{"compound": "IrGaGe2", "space_group": "Cmcm, orthorhombic", "system": "(001) slab, film thickness 11.7 Å", "method": "r2SCAN+SOC", "D(E) averaged from about 0.2 eV below to about 0.2 eV above E_F [states/eV per atom]": 0.312}
{"compound": "Ru", "space_group": "R-3m", "method": "r2SCAN", "D(E) averaged from about 0.2 eV below to about 0.2 eV above E_F [states/eV per atom]": 0.838, "avg. Fermi velocity v_F [10⁵ m/s]": 5.612}
{"compound": "LaFe2Si", "system": "(11-20)-cut slab, ≈8-Å-thick layer with the outermost Fe substituted by Os, indices in the ordered crystal's lattice basis", "method": "MS1", "D(E) averaged from about 0.2 eV below to about 0.2 eV above E_F [states/eV per atom]": 0.648, "electron spin polarization in an energy window around E_F [%]": 1.43, "largest atomic spin magnetic moment [Bohr magnetons]": 1.906}
{"compound": "Ti2SbTe2", "space_group": "R-3m, rhombohedral", "system": "2D form, 1-layer", "method": "mBEEF", "D(E) averaged from about 0.2 eV below to about 0.2 eV above E_F [states/eV per atom]": 0.562}
{"compound": "Ca2ZnGa6", "space_group": "C2/m, monoclinic", "method": "HISS", "D(E) averaged from about 0.2 eV below to about 0.2 eV above E_F [states/eV per atom]": 0.263}
{"compound": "VWFe2", "space_group": "P4/mmm, tetragonal", "system": "(110) slab, film thickness 3.9 Å", "method": "PBEsol", "remark": "doubtful", "D(E) averaged from about 0.2 eV below to about 0.2 eV above E_F [states/eV per atom]": 1.095, "electron spin polarization in an energy window around E_F [%]": -19.67, "largest atomic spin magnetic moment [Bohr magnetons]": 1.007}
{"compound": "Nb11Mo", "space_group": "Cmmm, orthorhombic", "system": "(010) slab, film thickness 20.8 Å", "method": "HSE03", "D(E) averaged from about 0.2 eV below to about 0.2 eV above E_F [states/eV per atom]": 1.172}
{"compound": "Y2PdGa", "space_group": "P4/mmm, tetragonal", "system": "(110) slab, film thickness 7.4 Å", "method": "r2SCAN", "remark": "doubtful", "D(E) averaged from about 0.2 eV below to about 0.2 eV above E_F [states/eV per atom]": 0.855}
{"compound": "LaPt4CuGa2", "space_group": "R-3m, rhombohedral", "method": "rev-vdW-DF2", "D(E) averaged from about 0.2 eV below to about 0.2 eV above E_F [states/eV per atom]": 0.406}
{"compound": "Rh (rhodium)", "system": "(0001)-cut slab, roughly 13 angstroms thick", "method": "LDA", "D(E) averaged from about 0.2 eV below to about 0.2 eV above E_F [states/eV per atom]": 1.726}
{"compound": "YScAu2Ga2", "space_group": "P-3m1, trigonal", "method": "optB86b-vdW", "D(E) averaged from about 0.2 eV below to about 0.2 eV above E_F [states/eV per atom]": 0.425}
{"compound": "PdSbF6", "space_group": "Fm-3m, cubic", "system": "(001) slab, film thickness 4.2 Å", "method": "r2SCAN", "remark": "doubtful", "D(E) averaged from about 0.2 eV below to about 0.2 eV above E_F [states/eV per atom]": 0.557}
{"compound": "NbPt", "system": "(100) film, about 9 Å thick", "method": "LDA (VWN)", "D(E) averaged from about 0.2 eV below to about 0.2 eV above E_F [states/eV per atom]": 1.032}
{"compound": "PtAl4Ge", "space_group": "P4/mmm, tetragonal", "method": "PBEsol", "D(E) averaged from about 0.2 eV below to about 0.2 eV above E_F [states/eV per atom]": 0.236}
{"compound": "NbRhNi", "space_group": "Amm2, orthorhombic", "system": "(100) slab, film thickness 5.8 Å", "method": "PBEsol", "D(E) averaged from about 0.2 eV below to about 0.2 eV above E_F [states/eV per atom]": 0.741}
{"compound": "TiVC2", "space_group": "P63/mmc, hexagonal", "method": "HSE06", "D(E) averaged from about 0.2 eV below to about 0.2 eV above E_F [states/eV per atom]": 0.498}